Calculated properties

1. Ru(0001), with a quarter layer of O in hcp hollows (2×2), surface Ru atom (bonded to 2 H and 9 Ru; 1.2 Å below the adsorbate-free surface's top heavy atom) beside the adsorbed product of the step H2 → H* + H* (H2 dissociates at a bond to H), coverage 0.99 per nm²: r2SCAN ΔSCF on r2SCAN+rVV10 geometries (remark: the product may have lower forms) Ru 3d5/2 binding energy (referenced to the Fermi level, calibrated to one measured line) 279.55 eV, ΔE_B(Ru 3d5/2) relative to the substrate line -0.45 eV, initial-state Ru 3d5/2 chemical shift referenced to the substrate signal -0.37 eV, final-state (screening) contribution to the Ru 3d5/2 binding energy shift from the substrate line -0.08 eV
2. bare RuAl (110) substrate, surface Ru atom (bonded to 6 Al and 4 Ru, and to S of the adsorbate; 0.1 Å above the adsorbate-free surface's top heavy atom) beside reacted BuSH (split into C4H9S (on Ru) and H (on Ru)), surface coverage 1.00 nm⁻²: r2SCAN ΔSCF on r2SCAN+rVV10 geometries (remark: its lab check passed, but had no case like this; its calibration, in a metal, may not carry over; other products may be lower) Ru 3d5/2 binding energy (referenced to the Fermi level, calibrated to one measured line) 278.99 eV